Within r2SCAN+U, Cu₃Cr₂O₈ in No. 2 is found to have a formation enthalpy of -1.3 eV/atom.

Within DFT-r2SCAN, TlBa₃IrO₆ in No. 167 is found to have a VB1–VB2 splitting of 0.00 eV.

Ba₃Ga₂SnSi in No. 44 was studied in DFT-r2SCAN, where its reflectivity (450 nm) equals 44 %, its reflectivity (550 nm) equals 44 %, its reflectivity (633 nm) equals 42 % and its reflectivity (650 nm) equals 42 %.

BaAuSe₂ in No. 99 was studied in r2SCAN+rVV10, where its energy width ΔE of the hyperbolic window equals 0.89 eV and its avg. Im ε_inter for λ from 800 to 2500 nm equals 3.9.

CuNiGeS₄ in No. 74 was studied in DFT-r2SCAN, where its nearest-neighbour bond length d(Cu–S) equals 2.25 Å, its nearest-neighbour bond length d(Ni–S) equals 2.30 Å and its nearest-neighbour bond length d(Ge–S) equals 2.36 Å.

Cs₂KIrF₆ in No. 225 was studied in r2SCAN shifted to the HSE06 gap, where its zero-frequency electronic refractive index equals 1.56, its high-frequency relative permittivity equals 2.43, its refractive index at 589 nm equals 1.57, its Vd equals 78, its direct absorption onset at α = 1 μm⁻¹ equals 7.45 eV and its theoretical absorption onset relative to the band gap equals 2.75 eV.

BaSrSiSe₄ in No. 11 was studied in r2SCAN+rVV10, where its electron effective mass me* at 8° from c equals 0.47 m₀, its electron effective mass along b equals 1.6 m₀ and its electron mass in a direction 8° away from the perpendicular to the b–c plane equals 2.0 m₀.

CeNi₂P₂ in No. 139 was studied in DFT-r2SCAN, where its lightness (L*) equals 75, its colour parameter a* equals 4, its CIELAB b* (+ yellow, − blue) equals 8 and its CIELAB chroma C* equals 9.

Within r2SCAN+rVV10, Pb₂AcPaSe₆ in No. 146 is found to have a Pa 6d orbital occupancy per atom of 2.7, a Pa 5f orbital occupancy per atom of 1.7, a DOS-weighted average of E − E_VBM over occupied Pa 5f states of -1.14 eV, a Se 4p orbital occupancy per atom of 4.5 and a DOS-weighted average of E − E_VBM over occupied Se 4p states of -1.78 eV.

Within DFT-r2SCAN, La₂PdGa₁₀ in No. 139 is found to have a C11 of 119 GPa, a C12 of 63.5 GPa, a C13 of 54.7 GPa, a C33 of 143 GPa, a C44 of 46.9 GPa and a C66 of 29.3 GPa.

C₈H₉NO₆ in No. 7 was studied in r2SCAN+rVV10, where its N 2p orbital occupancy per atom equals 3.6 and its DOS-weighted average of E − E_VBM over occupied N 2p states equals -6.40 eV.

AgGe₂AsSe₆ in No. 15 was studied in r2SCAN+rVV10 shifted to the HSE06 gap, where its zero-frequency electronic refractive index equals 3.20, its high-frequency relative permittivity equals 10.2, its refractive index at 589 nm equals 3.99, its optical birefringence (λ → ∞) equals 0.463, its birefringence at a wavelength of 589 nm equals 1.026 and its direct absorption onset at α = 1 μm⁻¹ equals 1.68 eV.

NaCu₃Ru₄O₁₂ in No. 204 was studied in r2SCAN+U, where its highest NQR transition frequency for O equals 1.57 MHz.

BaZnMnSe₃ in No. 63 was studied in r2SCAN+rVV10, where its volume per atom equals 25 Å3/atom.

CaZr₂Ir₃ in No. 123 was studied in DFT-r2SCAN, where its average volume of calcium atoms by Bader partitioning equals 13.0 Å^3, its average volume of zirconium atoms by Bader partitioning equals 12.1 Å^3 and its average volume of iridium atoms by Bader partitioning equals 25.1 Å^3.

Within r2SCAN+U+rVV10, InCrBr₄ in No. 66 is found to have a total magnetic moment per atom of 0.7 μB/atom.

NiAu2(CN)8·8H2O in P-1 was studied in r2SCAN+rVV10, where its nearest-neighbour bond length d(O–H) equals 0.97 Å, its nearest-neighbour bond length d(C–N) equals 1.15 Å, its nearest-neighbour bond length d(Au–C) equals 1.99 Å and its nearest-neighbour bond length d(Ni–N) equals 2.02 Å.

Ga₂Se₂S in No. 9 was studied in DFT-r2SCAN, where its electron effective mass m* equals 0.24 m₀.

YZr₂Si₂ in No. 127 was studied in DFT-r2SCAN, where its nearest-neighbour Si–Si distance equals 2.47 Å, its nearest-neighbour bond length d(Zr–Si) equals 2.85 Å and its nearest-neighbour bond length d(Y–Si) equals 2.93 Å.

K₂MgZnF₆ in No. 123 was studied in DFT-r2SCAN, where its band gap Eg neglecting spin-orbit coupling (r2SCAN) equals 5.94 eV.

Within DFT-r2SCAN, La₂Fe₂Al in No. 65 is found to have a La 5d orbital occupancy per atom of 2.4, a DOS-weighted average of E − EF over occupied La 5d states of -1.85 eV, a La 4f orbital occupancy per atom of 0.2, a DOS-weighted average of E − EF over occupied La 4f states of -1.14 eV, a Fe 3d orbital occupancy per atom of 6.7 and a DOS-weighted average of E − EF over occupied Fe 3d states of -2.25 eV.

Sc₄Ni₂Cu in No. 166 was studied in DFT-r2SCAN, where its small-sphere absorption in water over the 400–700 nm range equals 20 μm²/μm³ and its small-sphere absorption in water over the 700–1350 nm range equals 8.5 μm²/μm³.

CaNbF6 in P-1 was studied in DFT-r2SCAN, where its electron effective mass m* equals 6.20 m₀.

Within DFT-r2SCAN, Ba₃GaPu₂O₉ in No. 164 is found to have a theoretical energy gap of 0.0 eV.